tetragonal BiOBr (P4/nmm)
functional: optB86b-vdW
computed direct band gap: 2.335 eV
lab value: smallest direct gap 3.0 eV (293 K, optical absorption)

GaAlSbAs (R3m), (11-20) surface plane, film thickness 8.3 Å
functional: HSEsol
computed band gap: 1.44 eV

In3Ga2P3As2 (R3m)
functional: PET-OMat-S (machine-learned potential)
wavenumber of the lowest-lying optical phonon at the Brillouin zone centre (negative if imaginary): 36.75 cm-1

Li4Zn4As3P (P-43m), substitutional Si on the P site, on 1 of 4 sublattice sites
functional: GGA-PBE
cell parameter a: 5.923 Å
mean distance between the dopant and its 8 nearest neighbours: 2.520 Å
change in average atomic volume: 0.329 %

wurtzite CdTe, (11-20) surface plane, film thickness 11.7 Å
functional: GGA-PBE
surface energy σ: 0.17 J/m2

HfMoN2 (P-6m2)
functional: LDA
D(E) averaged from about 0.4 eV below to about 0.4 eV above EF: 0.426 states/eV per atom

CoAgAl2 (P4/mmm), (110) surface plane, film thickness 4.0 Å
functional: GGA-PBEsol
D(E) averaged from about 0.2 eV below to about 0.2 eV above EF: 0.681 states/eV per atom
max. atomic spin moment ms: 0.512 Bohr magnetons

Ga2AlInO6 (Cm)
functional: r²SCAN
remark: doubtful: it includes the strain energy of another functional's geometry
ΔH_mix relative to GaAlO3 (Cm) and GaInO3 (Cm): -27.21 meV per atom

CdMnTe2 (P-3m1), (11-20) surface plane, film thickness 4.1 Å
functional: GGA-PBEsol
mean nearest-neighbor separation: 2.825 Å
geometric slab thickness excluding atomic radii: 2.877 Å
minimum nearest-neighbour distance: 2.797 Å

Mo4S6SeTe (P3m1), substitutional Cl on the S site (site 5 of 6), on 1 of 18 sublattice sites
functional: PET-OMat-S+D3(BJ) (machine-learned potential)
substitutional energy: 0.48 eV

AgCuAl (P3m1)
functional: PET-MAD-S 1.6 (machine-learned potential)
incompressibility: 102 GPa

Sb2SeTe2 (R3m), 2D sheet, layer count 3
functional: PBE+D3
remark: doubtful
E_vac − E_VBM: 5.07 eV

HfTi3 (Imm2), (100) surface, 4.5 Å film
functional: GGA-PBE
D(E) averaged from about 0.2 eV below to about 0.2 eV above EF: 1.730 states/eV per atom

MgZn5O6 (P31m), neutral antisite Mg on the Zn sublattice (site 2 of 2), relative to the pure elements, supercell of 36 atoms
functional: MACE-MPA-0 (machine-learned potential)
formation energy: -2.40 eV

V3SnO8 (Immm)
functional: GGA-PBE
mean separation ⟨d⟩ between tin and its 6 closest neighbors: 2.073 Å

monoclinic ZrO2 (P21/c), Ta substituting for Zr, 25% Ta
functional: LDA
remark: doubtful
total magnetic moment per cell: 0.001 Bohr magnetons
max. atomic spin moment ms: 0.000 Bohr magnetons